Calculated properties

Br1 C1 La1 N2 (No. 11); SevenNet-0 (machine-learned potential); ΔHf -1.2 eV/atom
BaNiSn (C2/m); OFR2; density of states within about 0.4 eV of the Fermi energy 0.612 states/eV per atom
Co1 Ni1 Pt4 (No. 123), superlattice with 1/1 periodicity; HSE06; magnetization M 0.7 μB/atom
Ca2 Cu2 La1 Sc1 Se6 (No. 2), superlattice with 2/2 periodicity; SG4 (remark: doubtful); hole effective mass (harmonic mean over directions) 0.799 m0